DFT results

At the one-shot HSE06 on r²SCAN+rVV10 orbitals and geometries level, a free-standing rutile (P42/mnm) GeO₂(001) slab with 3 cation layers (adsorbates: none, symmetry: constrained) (remark: this method missed its lab check; keeps its phase only while its symmetry is held; the k-mesh can miss a band edge) shows an ionisation energy (from the bulk band edge, mean of both faces) of 8.64 eV.